[GGA-PBE] MoGeSi [Pmc21] (remark: doubtful: it includes the strain energy of another functional's geometry): formation enthalpy = -0.3 eV/atom
[rev-vdW-DF2] SbBN2 [P-3m1]: formation enthalpy = 0.4 eV/atom
[PET-MAD-S 1.6 (machine-learned potential)] In₄SbAs₃ [P4̄3m]: formation enthalpy = -0.3 eV/atom
[PET-OMAD-S+D3(BJ) (machine-learned potential)] NaSbSSe [R3m]: formation enthalpy = -0.7 eV/atom
[GGA-PBE] Ta₂CrC₃ [Immm]: formation enthalpy = -0.4 eV/atom
[PBE+D3(BJ)] Ga₃Se₂S [Cm]: formation enthalpy = -0.6 eV/atom
[DFT-LDA] HfTaNbC₃ [P3m1]: formation enthalpy = -0.8 eV/atom
[PET-OMat-S (machine-learned potential)] Ni₃Pd₃InSn [Pmm2]: formation enthalpy = 0.1 eV/atom
[TPSS] K₂TaNbO₆ [Fm3̄m] (remark: doubtful: it includes the strain energy of another functional's geometry): formation enthalpy = -2.5 eV/atom
[PBE+D3] Ag₂SnF₆ [P3̄1m] (remark: doubtful: it includes the strain energy of another functional's geometry): formation enthalpy = -1.9 eV/atom
[PW91] potassium dichloroargentate (KAgCl₂) [P3̄m1]: formation enthalpy = -1.3 eV/atom
[r2SCAN meta-GGA] Sc₃Y₃AlN₇ [Cm]: formation enthalpy = -1.9 eV/atom
[GGA-PBE] Rb₂Bi₃ [Fmmm]: formation enthalpy = -0.3 eV/atom
[GGA-PBE] CdZnSnGeO₆ [R3] (remark: doubtful: it includes the strain energy of another functional's geometry): formation enthalpy = -1.3 eV/atom
[GGA-PBE] Ta₂Ru₂CN₃ [P3m1]: formation enthalpy = 0.0 eV/atom
[RPBE] Zr₂Ti₂Ge₃Si₅ [C2] (remark: doubtful: it includes the strain energy of another functional's geometry): formation enthalpy = -0.5 eV/atom
[GGA-PBE] Li₂GaAlTe₄ [I4̄]: formation enthalpy = -0.7 eV/atom
[r2SCAN meta-GGA] LiPbGe [P6₃/mmc]: formation enthalpy = 0.0 eV/atom
[MACE-MPA-0 (machine-learned potential)] Ba₂ScTaO₆ [Amm2]: formation enthalpy = -3.3 eV/atom
[DFT-LDA] Sn3GeO4 [Cm] (remark: doubtful: it includes the strain energy of another functional's geometry): formation enthalpy = -1.2 eV/atom
[GGA-PBEsol] BaPbZr2O6 [P4mm]: formation enthalpy = -3.0 eV/atom
[r2SCAN meta-GGA] TiNbN₂ [P4/mmm]: formation enthalpy = -1.5 eV/atom
[GGA-PBE] Mn2AlC2 [Cmmm]: formation enthalpy = 0.4 eV/atom
[DFT-LDA] fluorite-type tin dioxide: formation enthalpy = -1.8 eV/atom [experiment: SnO2 (rutile, P42/mnm): formation enthalpy = -138.8 kcal/mol]